DFT results

Formula	Symmetry	Case	Method	Remark	Result
La5Y3Sb8	R-3m	Sc atom occupying an Y lattice site (Sc_{Y}), 1 out of 6	r2SCAN-L	-	computed highest occupied to lowest unoccupied eigenvalue gap 0.000 eV
YInBi2(110) surface	P4/mmm	11.8 Å thick film	DFT-LDA	doubtful: it includes the strain energy of another functional's geometry	γ_surf 0.6 J m-2
Li2CoSnS4	Pc	Bi substituting for Co, 1 in 4	PBEsol+DMFT	-	maximum long-time d-shell magnetic moment in the paramagnetic phase 2.819 μ_B; largest instantaneous d-shell magnetic moment 2.861 μ_B
uranyl metaborate (UB2O6)	-	Be atom occupying a B lattice site (Be_{B}) in a sheet, 1 out of 6	r²SCAN	doubtful: the cell isn't fully relaxed	conduction band minimum below the vacuum level 8.1 eV
CrAl2	Cmcm	Sn atom occupying an Al lattice site (Sn_{Al}) (next to 8 Al and 6 Cr), 1 out of 32	GGA-PBEsol	-	substitution energy 0.8 eV
Ti2Fe2RhPtAl2	P-4m2	Sn atom occupying an Al lattice site (Sn_{Al}), 1 out of 8	r²SCAN	-	N(E) within ~0.4 eV of EF 0.413 states/eV per atom; spin polarization P close to the Fermi level 46.75 %; total spin moment ms of the cell 5.028 μ_B; maximum local spin moment 1.486 μ_B
BaGeOsO6(11-20) surface	P312	7.7 Å thick film	HSE	-	avg. NN distance rNN 1.902 Å; z_max − z_min of the slab's atomic positions 8.007 Å; separation of the closest pair of atoms 1.662 Å
Na3Ca2TaO6	Fddd	S atom occupying an O lattice site (S_{O}) (site 1 of 2), 1 out of 12	SevenNet-l3i5+D3(BJ) (machine-learned potential)	-	substitution energy 3.1 eV